Calculations on In2Ga2PSb3 (#115) with N12 yield a calculated energy gap of 0.00 eV.
With revTPSS, we obtain for Mo3WTe2S2Se4 (#6) (remark: doubtful: it includes the strain energy of another functional's geometry) a formation energy of -0.59 eV atom⁻¹.
Calculations on LiSnCl3 (lithium tin trichloride) (#6) with DFT-PBEsol yield a bulk modulus B0 of 13 GPa.
Calculations on W5S8 (#12) with DFT-r2SCAN yield a mean distance between the S site and its first-shell neighbors of 2.461 angstrom.
Calculations on Na3VTe4 (#217) with DFT (LDA) yield a mean atomic volume of 27.8 A^3/atom.
With HSE06+D3, we obtain for carbon dioxide-III (#64) a D_calc of 1.607 g/cm3, a mean distance to the closest neighbouring atom of 1.162 angstrom, a cell length c of 6.561 angstrom and a minimum pair distance r_min around C sites of 1.162 angstrom. As measured, CO2 (solid, Pa-3) has a density of 1.627 g/cm³ (143 K).
Calculations on C7H4BrNO (#4) (at 4 GPa) with r2SCAN0 yield a calculated minimum vertical band gap of 4.238 eV.
Calculations on SmInTe2 (R-3m) with rMS-RPBEl yield a DOS near EF (about ±0.2 eV) of 1.531 states/eV per atom, an avg. Fermi velocity vF of 1.386 10⁵ m/s, a degree of spin polarisation around EF of 71.02 % and a maximum local spin moment of 5.381 μ_B.
Calculations on Ca2CoO3 (#71) with vdW-DF2 yield a DOS near EF (about ±0.2 eV) of 0.445 states/eV per atom, a degree of spin polarisation around EF of -96.66 % and a maximum local spin moment of 0.879 μ_B.
Calculations on wurtzite ZnS (P63mc) (+2.4% shear strain between [1-100] and [11-20]) with Stillinger-Weber (force field) yield a strain energy of 0.812 meV per atom and a shear stress of 0.564 GPa.
With DFT-HSE06, we obtain for Ta2MnAu9 (#123) (remark: doubtful) a formation energy of 0.12 eV atom⁻¹.
Calculations on ZrNi4Zn2Ge (P4/mmm) with DFT-r2SCAN yield a calculated energy gap of 0.00 eV.